DFT results

* Heusler MnCo2Sn: hybrid DFT (HSE06) density of states within about 0.4 eV of the Fermi level 0.534 states/eV per atom, spin polarisation near the Fermi level -58.07 %, largest spin moment on one atom 4.102 μB; vs measured: ordered moment = 4 μB (L2_1, for Mn)
* Pd3Sb2S2 (I213): DFT (r2SCAN) density of states within about 0.4 eV of the Fermi level 0.268 states/eV per atom